- Ba2TiSnO6 (space group Fm-3m), Pb substituting for Ba, 1 in 8: HSE06 computed largest E$_g$ near the Fermi energy 4.609 eV, computed energy gap between occupied and unoccupied states 4.609 eV
- Al2 As3 Ga1 (100) surface (space group Pmn2$_1$), 6.0 Å film: LDA EA 4.99 eV
- Ca2 P1 Pt1, (010)-oriented film, about 9 Å thick (on the ordered crystal's own axes), with Sr for the outermost Ca: PBEsol nearest-neighbor distance averaged over all atoms 2.682 Å, height difference Δz between the highest and lowest atoms 6.916 Å, first-neighbor distance from a substitutional site to the film's host atoms 3.000 Å
- kotulskite (PdTe) (space group P6$_3$/mmc), (10$\bar{1}$0) slab, 3.6 Å film: LDA specific surface energy 0.69 J/m^2
- Pt5 Ta1 (space group Cmmm): MACE-MPA-0 (machine-learned potential) volume 15.8 Å³ per atom
- Al4 O2 Pb1 Ti11 (space group P4mm), middle pair: r2SCAN+rVV10 (remark: doubtful: it includes the strain energy of another functional's geometry) pair association energy (negative favors association) 0.019 eV
- FeCo2Ga (space group Fm-3m), (110) surface, 6.0 Å film: PBEsol+DMFT largest local d moment surviving at long times in the paramagnet 2.598 μB, largest instantaneous d-electron local moment 2.797 μB
- ordered In$_{0.5}$Ga$_{1.5}$Se$_2$Te (space group Cm), S dopant on a Te site ($\mathrm{S_{Te}}$) (next to 3 Ga), 16.7% S: WC computed largest E$_g$ near the Fermi energy 0.487 eV, computed energy gap between occupied and unoccupied states 0.487 eV
- GdVO4 (space group I41/amd): r2SCAN net magnetization 1.17 μB per atom
- K1 O2 Tl1 (11$\bar{2}$0) surface (space group R$\bar{3}$m), 8.6 Å film: r2SCAN specific surface energy 0.67 J/m^2
- Ti4W4C5 (space group R3m), Zr substituting for Ti (3-fold site), 1 in 8: r2SCAN+SOC ΔE$_{sub}$ 0.38 eV
- ordered Mg$_{0.125}$Cd$_{0.125}$Zn$_{0.75}$S (space group P$\bar{4}$2m), neutral S monovacancy ($\mathrm{V_{S}}$) (next to 1 Mg and 3 Zn), 32-atom cell, from the pure elements: r2SCAN formation energy E$_f$ 4.16 eV
- Al1 Nb2 V3 (space group P6$_3$/mmc): r2SCAN+rVV10 N(E) within ~0.4 eV of E$_F$ 1.024 states/eV per atom
- RhNi7 (space group Fm-3m): PBEsol lattice parameter a 7.036 Å
- Al2 In1 Ti3 (space group P4/mmm), Mo dopant on a Ti site ($\mathrm{Mo_{Ti}}$) (next to 8 Al and 4 Ti), 1 in 12: optB88-vdW N(E) within ~0.4 eV of E$_F$ 0.811 states/eV per atom
- C2 Mn2 Sr1 (100) surface (space group I4/mmm), 7.1 Å film: optB88-vdW (remark: doubtful: it includes the strain energy of another functional's geometry) specific surface energy 2.01 J/m^2